First-principles data

Compound & Symmetry & Method & Calculated energy gap [eV] & measured \\
\hline
aluminum nitride & R3m, No. 160 & DSH & 6.22 & AlN (wurtzite, P63mc): band gap = 6.2 eV (300 K, direct) \\
LaNiBi & P63/mmc & PBEsol+DMFT & 0.00 & - \\